r2SCAN+rVV10 run on Si(111), with one H on each top Si atom, etch step H2O2(g) → H2O (near the surface, with no covalent bond to it) + O (on a further Si), with the surface's Si-Si parted, and Si-H formed (the first reaction of H2O2 near the Si-Si back bond of (*Si)3Si(OH)), 1.15 nm² cell finished: O-O distance at the transition state (a bond that the reaction breaks) = 1.79 Å, lower bound on the transition state's imaginary frequency = 619 cm-1